1. Y6C2AsSe3 (space group No. 12): DFT-r2SCAN ρλ along the worst axis 51.6 ×10⁻¹⁶ Ω m²
2. MnPd4Al5 (space group No. 123): DFT-r2SCAN ρλ along the worst axis 18.9 ×10⁻¹⁶ Ω m²
3. Sc3MnRh4 (space group R-3m): DFT-r2SCAN ρλ along the worst axis 20.4 ×10⁻¹⁶ Ω m², spin polarisation of the current 9 %
4. Sr3Ag3Au8 (space group No. 71): DFT-r2SCAN ρλ along the worst axis 31.5 ×10⁻¹⁶ Ω m²
5. Mg15Sb (space group No. 187): DFT-r2SCAN ρλ along the worst axis 18.9 ×10⁻¹⁶ Ω m²
6. FeGe2 (space group No. 12): DFT-r2SCAN ρλ along the worst axis 49.8 ×10⁻¹⁶ Ω m²
7. Co4InGe6 (space group No. 121): DFT-r2SCAN ρλ along the worst axis 30.5 ×10⁻¹⁶ Ω m²
8. Ba4ZnIr3O12 (space group No. 166): DFT-r2SCAN ρλ along the worst axis 99.3 ×10⁻¹⁶ Ω m²
9. Mg9In2Al (space group No. 123): DFT-r2SCAN ρλ along the worst axis 11.0 ×10⁻¹⁶ Ω m²
10. Ti3GeC (space group No. 62): DFT-r2SCAN ρλ along the worst axis 52.7 ×10⁻¹⁶ Ω m²
11. TmCo2Si2 (space group No. 139): DFT-r2SCAN ρλ along the worst axis 18.5 ×10⁻¹⁶ Ω m²
12. Y4Mg3Ru2 (space group P2/m): DFT-r2SCAN ρλ along the worst axis 28.2 ×10⁻¹⁶ Ω m²